Computed values

Task: estimate the r2SCAN result for orthorhombic Cr4AsP3 (space group Pmm2).
Answer: Cr 3d orbital occupancy per atom 5.0, normalized first moment of the occupied Cr 3d projected density of states about E_F -2.57 eV, As 4s orbital occupancy per atom 1.6, normalized first moment of the occupied As 4s projected density of states about E_F -11.51 eV, As 4p orbital occupancy per atom 3.8 and normalized first moment of the occupied As 4p projected density of states about E_F -3.56 eV

Q: What does r2SCAN give for tetragonal ScAl2Ge (space group I4/mmm)?
A: The Ge 4p orbital occupancy per atom is 2.7 and the normalized first moment of the occupied Ge 4p projected density of states about E_F is -3.31 eV.